Simulation summary

DFT (PBEsol) predicts that Hf3Zr2N5 (space group C2/m) (-0.8% uniaxial strain along [001]) (remark: doubtful: it includes the strain energy of another functional's geometry) has an E_strain of -0.994 meV atom⁻¹. rigid-ion Morse (force field) gives Mg2ZnO3 (space group Pmmm) (under 3 GPa) an average volume per atom of 9.2 Å^3/atom. DFT (PBEsol) gives MgSn3 (space group Cmmm) an average volume per atom of 25.0 Å^3/atom. r2SCAN+rVV10 predicts that Na2Cu2SeTe (space group P4mm) has an electron effective mass m* of 0.13 m_0. MEAM (force field) gives rock-salt NbC (space group Fm-3m) (at 4.5 GPa) (remark: without LO-TO splitting) an ω_max(Γ) of 533 cm^-1. Experimentally, NbC (Fm-3m) at ambient pressure has a zone-centre TO phonon of 17 THz, or 567 cm⁻¹ (zone-centre optical mode, TO and LO not distinguished). TPSS predicts that NaLiTa2Se6 (space group Cmmm) has a heat of formation of -0.70 eV/atom. PBEsol0 predicts that KAuS (space group Cmcm) (-2.4% uniaxial strain along [001]) has a computed band gap of 3.27 eV. PET-OMAD-S (machine-learned potential) gives ordered In0.5Ga0.5Se (space group P4/mmm) an elastic stiffness coefficient c44 of 17.79 GPa, a ν_H of 0.351, a polycrystalline longitudinal elastic wave velocity v_l of 3.688 km s⁻¹, a polycrystalline shear wave velocity of 1.767 km s⁻¹ and a Debye temperature derived from elastic moduli of 209.7 K. MACE-MPA-0 (machine-learned potential) gives cobalt monosilicide (space group P6_3/mmc) (from an initial WZ structure) a heat of formation of 0.06 eV/atom. Experiment gives CoSi (P213) a formation enthalpy of -100 kJ/mol (298 K). HSE06@PBE gives ordered W0.5Mo0.5O3 (space group Amm2) a computed band gap of 2.89 eV. DFT (PBEsol) gives LiGe (space group Immm) a density of 3.456 g/cm3, a mean NN distance of 2.467 Å, a lattice constant a of 4.221 Å, a b-axis length of 5.399 Å, a c of 6.711 Å and an average Ge-site bond length (first coordination sphere) of 2.365 Å. Experiment gives LiGe (I41/a) a density of 3.75 g/cm³. DFT (r2SCAN) gives potassium hexafluorogermanate (space group P-3m1) (in the unit cell of K2IrF6) a mean NN distance of 2.048 Å and an avg. NN distance at the Ge site (6 neighbors) of 1.810 Å. DFT (PBEsol) predicts that bcc zirconium (under 0.5 GPa) has a density of states within about 0.2 eV of the Fermi energy of 1.819 states/eV per atom and an average band velocity magnitude at E_F of 4.011 10⁵ m/s. DFT (PBEsol) gives CoAg (space group R-3m) (under 12 GPa) a magnetic moment per atom of 0.87 μ_B/atom. hybrid DFT (HSE06) gives Sr2BiTaO6 (space group Pmm2) a computed lowest direct bandgap of 3.124 eV. DFT (PBE) predicts that Mo3RuCN3 (space group P3m1) has a density of states within about 0.2 eV of the Fermi energy of 0.636 states/eV per atom. rVV10 predicts that ordered Ge0.75Si0.25 (space group P-4m2) (biaxially strained by -2% in the (100) plane) has an E_strain of 9.336 meV atom⁻¹ and a mean in-plane stress (negative in compression) of -3.297 GPa. SevenNet-l3i5 (machine-learned potential) gives WNbCSi (space group R3m) an average volume per atom of 13.6 Å^3/atom. PET-OMAD-S (machine-learned potential) gives GaAlO3 (space group R-3) (uniaxial [0001] strain of -1.2%) an E_strain of 1.405 meV atom⁻¹ and an axial stress under uniaxial loading (tensile positive) of -4.135 GPa. DFT (r2SCAN) gives Al2ScIn3N6 (space group C2) an avg. NN distance at the Al site (6 neighbors) of 2.147 Å. DFT (PBE) predicts that PtPb2 (space group I4/mcm) has an average volume per atom of 24.5 Å^3/atom. PET-OMAD-S (machine-learned potential) predicts that AgNiAsCl (space group R3m) (at 5 GPa) has an average volume per atom of 16.2 Å^3/atom. AM05 gives β-quartz silica an energy relative to the Cmcm phase of -25.33 meV atom⁻¹. DFT (r2SCAN) predicts that fcc Sb (space group Fm-3m) has a density of states within about 0.2 eV of the Fermi energy of 0.681 states/eV per atom and an average band velocity magnitude at E_F of 14.26 10⁵ m/s. HSE06@PBE gives In2Ga6Se5S3 (space group P3m1) a computed band gap of 1.48 eV. SevenNet-0+D3(BJ) (machine-learned potential) predicts that ordered Mg0.25Zn0.75O (space group P1) (Cm ordered phase, 42% dissimilar pairs) has a relative energy vs. Pm ordering of -0.238 meV atom⁻¹. DFT (r2SCAN) predicts that ordered TiSe0.5S0.5 (space group Pmm2) (biaxially strained by +3.6% in the (010) plane) (remark: doubtful) has a density of states within about 0.2 eV of the Fermi energy of 0.146 states/eV per atom. DFT-LDA gives ordered Ga0.25Al0.75N (space group P3m1) (remark: without LO-TO splitting) an ω_max(Γ) of 824 cm^-1. DFT-LDA predicts that Ge2SbAsTe5 (space group P3m1) has an average volume per atom of 26.9 Å^3/atom. DFT (PBEsol) predicts that Mg2TiSiO6 (space group R3) has an electron effective mass m* of 2.02 m_0. MACE-MPA-0 (machine-learned potential) predicts that LiZn2O3 (space group C2/c) has an average volume per atom of 9.6 Å^3/atom. r2SCAN+D3(BJ) predicts that Sn4S3Se4Te (space group P3m1) (uniaxial [0001] strain of -1.5%) has a lattice constant a of 3.796 Å, a c of 24.44 Å, a density of 5.523 g/cm3, a mean NN distance of 2.673 Å, a shortest S–X distance (X in the first shell) of 2.610 Å and a longest S–X distance (X = first-shell neighbor) of 2.614 Å.